Calculated properties

HISS run on Sn3Nb2S10 (C2/m, monoclinic), free-standing 2D crystal, 2-layer finished: electron affinity (EA) = 5.60 eV
r2SCAN run on ZrHg3Se2Br6 (P2_1/c, monoclinic), (001) surface plane, d_slab = 6.8 Å finished: electron affinity (EA) = 3.90 eV
r2SCAN run on Ca2RaAs2 (P-3m1, trigonal), (11-20) surface plane, d_slab = 9.7 Å finished: electron affinity (EA) = 2.28 eV
r²SCAN+D3(BJ) run on Cd2MgO3 (Cmc2_1, orthorhombic), (100) surface plane, d_slab = 5.3 Å finished: electron affinity (EA) = 4.06 eV
rVV10 run on Mo2WSn2S10 (Cm, monoclinic), free-standing 2D crystal, 2-layer finished: electron affinity (EA) = 5.70 eV
LDA run on HgAg2SI2 (Cmc2_1, orthorhombic), (100) surface plane, d_slab = 6.8 Å finished: electron affinity (EA) = 4.34 eV
HSE06 run on Ga2Ca3O6 (I4/mmm, tetragonal), (101) surface plane, d_slab = 3.7 Å finished: electron affinity (EA) = 2.84 eV
r2SCAN run on Tl2SeCl2Br4 (I4/m, tetragonal), (101) surface plane, d_slab = 5.8 Å finished: electron affinity (EA) = 4.63 eV
PBEsol run on Tl2CaBr4 (C2/m, monoclinic), (001) surface plane, d_slab = 15.8 Å finished: electron affinity (EA) = 2.76 eV
r2SCAN run on AgScTe2 (P-3m1, trigonal), (11-20) surface plane, d_slab = 10.4 Å finished: electron affinity (EA) = 4.38 eV
r2SCAN run on TiRbSe2 (C2/c, monoclinic), (001) surface plane, d_slab = 8.3 Å finished: electron affinity (EA) = 3.84 eV
HSE06 run on Al2AsBi (I-42d, tetragonal), (110) surface plane, d_slab = 4.3 Å finished: electron affinity (EA) = 3.37 eV
TPSS run on PtS2 (Fd-3m, cubic), (001) surface plane, d_slab = 10.0 Å finished: electron affinity (EA) = 5.20 eV
r2SCAN run on ScPS4, neutral S monovacancy (site 2 of 4) in a sheet, 36-atom supercell (remark: doubtful) finished: electron affinity (EA) = 4.51 eV
HSE06 run on AlBN2 (P-4m2), (100) surface, 9.8 Å film finished: electron affinity (EA) = 2.82 eV
GAM run on InSbSe (Pm, monoclinic), free-standing 2D crystal, 4-layer (remark: doubtful) finished: electron affinity (EA) = 3.59 eV